First-principles data

C1 N2 Zr3 (space group P-3m1)
functional: DFT-PBEsol
length of lattice vector a: 3.251 Å
lattice constant c: 7.945 Å
density: 7.165 g cm⁻³
average nearest-neighbour interatomic distance: 2.283 Å
minimum interatomic distance: 2.273 Å

Ge1 N2 Sn1 (space group Ima2)
functional: DFT (LDA)
length of lattice vector a: 5.586 Å
b-axis lattice constant: 7.625 Å
lattice constant c: 5.056 Å
density: 6.766 g cm⁻³
average nearest-neighbour interatomic distance: 1.942 Å
mean interatomic distance between germanium and its 4 nearest neighbouring atoms: 1.863 Å

Mg1 O5 Zr2 (space group Cmcm)
functional: DFT-PBEsol
length of lattice vector a: 3.955 Å
b-axis lattice constant: 10.33 Å
lattice constant c: 10.42 Å
density: 4.474 g cm⁻³
average nearest-neighbour interatomic distance: 2.017 Å
minimum interatomic distance: 1.968 Å

Ge3 N8 Si3 (space group Imm2), O replacing N (O(N)) (site 4 of 4), sublattice concentration 1/16
functional: DFT-r2SCAN
length of lattice vector a: 5.646 Å
b-axis lattice constant: 5.684 Å
lattice constant c: 8.011 Å
average nearest-neighbor distance at the 4-coordinate dopant site: 2.021 Å
ΔV/V (per-atom volumes): 1.181 %

HfTi3C3N (space group R3m), W substituting for Ti (site 2 of 3), 1 in 12
functional: DFT-PBEsol
length of lattice vector a: 3.091 Å
lattice constant c: 30.00 Å
average nearest-neighbor distance at the 6-coordinate dopant site: 2.165 Å
ΔV/V (per-atom volumes): -0.065 %

YSc3InN5 (space group Cm)
functional: DFT-PBEsol
length of lattice vector a: 5.642 Å
b-axis lattice constant: 3.258 Å
lattice constant c: 13.27 Å
density: 5.620 g cm⁻³
average nearest-neighbour interatomic distance: 2.276 Å
mean interatomic distance between indium and its 6 nearest neighbouring atoms: 2.319 Å

Pb1 Sn1 Te2 (space group P4/mmm)
functional: DFT-PBE
length of lattice vector a: 4.587 Å
lattice constant c: 6.507 Å
density: 7.047 g cm⁻³
average nearest-neighbour interatomic distance: 3.244 Å
minimum interatomic distance: 3.244 Å

Ga1 In3 S2 Se2 (space group P3m1), Pb replacing In (Pb(In)) (site 1 of 3), Pb doping level: 16.7%
functional: PBE+D3(BJ)
length of lattice vector a: 3.885 Å
lattice constant c: 16.23 Å
average nearest-neighbor distance at the 4-coordinate dopant site: 2.890 Å
ΔV/V (per-atom volumes): -0.487 %

Hf2 Se3 Te3 Zr1 (space group P3m1)
functional: PBE+D3(BJ)
length of lattice vector a: 3.799 Å
lattice constant c: 19.11 Å

As2 Ga3 Sb1 (space group P3m1), Ge replacing Sb (Ge(Sb)) (site 2 of 2), sublattice concentration 1/6
functional: DFT-r2SCAN
length of lattice vector a: 4.087 Å
lattice constant c: 20.22 Å
average nearest-neighbor distance at the 4-coordinate dopant site: 2.413 Å
ΔV/V (per-atom volumes): -1.597 %

InGaAlAs3 (space group P3m1)
functional: DFT-r2SCAN
length of lattice vector a: 4.110 Å
lattice constant c: 10.11 Å

Mg1 O2 Zn1 (space group Pm), N replacing O (N(O)) (site 6 of 8), N doping level: 12.5%
functional: DFT-PBE
length of lattice vector a: 5.725 Å
b-axis lattice constant: 3.287 Å
lattice constant c: 10.59 Å
average nearest-neighbor distance at the 4-coordinate dopant site: 2.035 Å
ΔV/V (per-atom volumes): 1.355 %